Q: What does HSE06 hybrid DFT give for oxygen-vacancy–nitrogen complex near the interface of an amorphous ZrO2 film on amorphous Al2O3 (0.1 angstroms inside the Al2O3 (amorphous) from interface 1) (remark: one site in one model; the defect moves or rebonds away from this site; its depth differs with its charge; this method missed its lab check)?
A: The isotropic N-14 hyperfine coupling constant of the atom with the largest spin density, charge state +4 is 38.8 MHz.

Task: estimate the HSE06 hybrid DFT result for As on Ge's site next to N on O's site in rutile GeO2 (P42/mnm) (in its lowest form at each charge) (remark: the supercell may bias an open shell's anisotropy; not checked against measurements).
Answer: change in defect formation energy at -1.5% volumetric strain under hydrostatic deformation, charge state +1, Fermi level at the VBM 25 meV, change in defect formation energy at +1.5% volumetric strain under hydrostatic deformation, charge state +1, Fermi level at the VBM -27 meV, ΔE_form (-2% biaxial strain, (001) plane, q = +1, EF at VBM) 34 meV, ΔE_form (+2% biaxial strain, (001) plane, q = +1, EF at VBM) -60 meV, change in defect formation energy at -1% strain under uniaxial stress along [100], charge state +1, Fermi level at the VBM -1 meV and change in defect formation energy at +1% strain under uniaxial stress along [100], charge state +1, Fermi level at the VBM -13 meV

Q: What does DFT (PBEsol) give for SrZrO3 perovskite (2 In_Zr + 1 O vacancy per 8 f.u.) (configuration: lowest-energy found, stress: none, space group: Pm, axes: pseudocubic (a ≤ b ≤ c)) (remark: the same calculation in r2SCAN+rVV10 missed its lab check)?
A: The soft-mode frequency along the a axis is 102 cm^-1, the b-axis soft-mode frequency is 142 cm^-1, the frequency of the c-polarised soft phonon is 227 cm^-1, the soft-mode share of the a-axis lattice permittivity is 0.15, the b-axis soft-mode contribution normalized to the b-axis ionic dielectric constant is 0.11 and the ratio of the soft-mode dielectric strength to the ionic permittivity along c is 0.16.

Task: estimate the RPBE result for a Ge dangling bond bonded to two Si atoms and one Ge atom near the interface between SiO2 and fully relaxed Si0.5Ge0.5(001) (0.9 Å into the Si0.5Ge0.5 from interface 1, total charge 0, reaction: Ge• + NH3 → Ge-NH2 + H) (remark: one path at one site in one model; the bonds that change differ from those named; the released atom ends up bonded, not free; not checked against measurements).
Answer: ETS − E(DB⁰) − E(NH3, gas) 1.47 eV and energy of the final state with respect to the neutral dangling bond plus free NH3 1.44 eV

Task: estimate the r2SCAN+rVV10 result for Ge(111), with one H on each top Ge atom, after adsorbing 1.6 HF per nm² (1.25 nm² cell) (remark: a rebuilt layer, which a real surface needn't reach).
Answer: initial mean Bader charge of surface Ge later bonded to 1 added F 0.00 e, mean QTAIM (Bader) atomic charge of surface Ge in the modified surface, 1 added F attached 0.59 e, avg. Ge-Ge back bond length, surface before modification, intact bonds, surface Ge with 1 added F 2.438 angstrom and mean Ge–Ge back-bond length after modification, intact back bonds of surface Ge bonded to 1 added F 2.466 angstrom

Task: estimate the PBEsol ΔSCF on r2SCAN+rVV10 geometries result for an O atom (in C2H6AlO; bonded to H and Al; accepting an H bond from O) of the adsorbed product of the step O-AlEt2* + H2O → O-AlEt(OH)* + C2H6 (earlier: AlEt3 monomer binds at O-H and loses Et as C2H6) on amorphous InGaZnO4 surface with OH at an areal density of 6.9 nm⁻² (coverage 0.86 × 10¹⁴ cm⁻²) (remark: its lab check passed, but had no case like this; one small patch, and a learned potential made the glass; the surface is metastable, as it has a lower form; the product may have lower forms).
Answer: O 1s binding energy (referenced to the vacuum level of the adsorbate-free surface, calibrated to one measured line) 535.64 eV and O 1s binding energy shift relative to the substrate peak 1.00 eV

Q: What does DFT (PBEsol) give for the non-close-packed step running along [11-2] on the (111) surface of Ni (Fm-3m) (non-reconstructed (465) vicinal slab, 1 ML step height, 12.2 Å terrace width)?
A: The drop in ledge energy per repeat length on geometry optimization is 99 meV, the excess broken bonds over the flat terrace per repeat unit of the step edge (bond length ≤ 2.94 Å) is 4, the periodicity L along the step direction is 4.24 angstrom and the height difference between adjacent terraces is 2.00 angstrom.

Task: estimate the DD-r2SCAN result for La on Hf's site next to W on Hf's site in HfZrO4 (Pc) (an ordered alloy, in its lowest form at each charge) (remark: not checked against measurements).
Answer: donor level (+1/0) above Ev 3.53 eV, pressure coefficient of the (+1/0) charge transition level with respect to the valence band edge 5 meV/GPa and pressure coefficient of EC − ε(+1/0) 9 meV/GPa

Task: estimate the PBEsol ΔSCF on r2SCAN+rVV10 geometries result for a surface Ti atom (bonded to 5 N, and to 2 C of the adsorbate; 0.3 Å above the adsorbate-free surface's top heavy atom) beside intact adsorbed RuCpEt(CO)2 on clean TiN(100) (coverage 0.86 × 10¹⁴ cm⁻²) (remark: its lab check passed, but had no case like this).
Answer: Ti 2p3/2 binding energy shift relative to the substrate peak 0.13 eV

Q: What does PBEsol ΔSCF on r2SCAN+rVV10 geometries give for an O atom (bonded to C and Si, and to Hf of the surface) of intact adsorbed SiMe3(OMe) on fluorinated m-HfO2(-111) slab with 18.3 F atoms per nm² of surface (coverage 0.76 × 10¹⁴ cm⁻²) (remark: its lab check passed, but had no case like this; the surface is metastable, as it has a lower form; a bond of the surface opens)?
A: The O 1s binding energy (referenced to the vacuum level of the adsorbate-free surface, calibrated to one measured line) is 540.12 eV and the O 1s binding energy shift relative to the substrate peak is 2.28 eV.

Task: estimate the r2SCAN+rVV10 result for the reaction P=O + HCl → P(Cl)-OH of one molecule with one P=O bond in borophosphosilicate glass with three B and two P to 14 Si (modelled as Si28B6P4O75) (at one 1.45 Å bond picked as typical, with the attacked P bonded to O at 1.45, O at 1.57, O at 1.57 and O at 1.58 Å, and the double bond's O to 1 P, before the molecule comes) (remark: the glass is a bond-switching model).
Answer: net charge on the attacked P by Bader partitioning 3.76 e and net charge of the double-bond O atom (Bader partitioning) -1.46 e

Task: estimate the HSE06 hybrid DFT result for the Li(Ga)-Si(Ga) associate in beta-Ga2O3 (charge 0, spin 1/2, on the Ga site with 4 O at a mean 1.84 Å and the Ga site with 4 O at a mean 1.84 Å, about C1 symmetry, nucleus: Ga with 4 O at 1.81 to 1.89 Å, 1.89 Å from the atom with the most spin).
Answer: e²qQ/h for ⁶⁹Ga -24.8 MHz, ηQ 0.73, Voronoi spin population of the atom -0.006 electrons, local s-channel spin population (PAW-sphere projection) -0.005 electrons, p-orbital spin population in the atom's PAW sphere -0.010 electrons and d contribution to the site's PAW-sphere spin magnetisation 0.005 electrons

Q: What does HSE06 hybrid DFT give for the Hf(Zr)-N(O) associate in m-ZrO2 (charge +2, spin 1/2, on the O site with 3 Zr at a mean 2.09 Å, about C1 symmetry, nucleus: Zr with 7 O at 2.07 to 2.31 Å, 3.15 Å from the atom with the most spin) (remark: the isotropic part lacks core polarization)?
A: The anisotropic component (A∥ − A_iso)/2 of the ⁹¹Zr hyperfine tensor is -1.85 MHz.

Q: What does r2SCAN molecular dynamics give for one impact of a neutral 25 eV Ar atom on Si(100)-(2×1), with one H on each dimer atom, after adding 2.5 HCl per nm² (incident along the normal, on a line that passes 0.89 Å from H 0.8 Å below the top and 0.40 Å from Si 2.1 Å below the top, slab at 0 K, at the moment of the greatest force on the projectile) (remark: one trajectory, not a mean)?
A: The instantaneous force on the projectile is 27.2 eV/Å, the projectile–Si nearest-neighbor distance is 1.60 angstrom, the projectile position along the inward surface normal, with the highest host atom as zero is 0.91 angstrom and the kinetic energy (KE) of the impinging particle is 9.04 eV.

Task: estimate the r2SCAN+rVV10//rev-vdW-DF2 result for the reaction Ru(CH2CHCHCH2)(CO)3* → Ru(CH2CHCHCH)(CO)3* + H* on Ru(0001) precovered with 7.5 NH per nm² (1.59 nm² cell) (remark: the same calculation in rev-vdW-DF2 missed its lab check on clean surfaces' barriers; the layer has a lower arrangement that the search missed).
Answer: transition-state energy referenced to the vapor-phase reactant -3.02 eV

Q: What does r2SCAN+rVV10 on rev-vdW-DF2 geometries give for an ordered monolayer of the thiol C4H10S (R-SH → RS* + ½ H2, R = butyl) on clean NiAl(110) surface (surface density 3.46 molecules per nm², 2 in each cell) (remark: this kind of calculation missed its lab check; such changes were mostly too negative)?
A: The work function difference (coated minus uncoated) is -1.57 eV.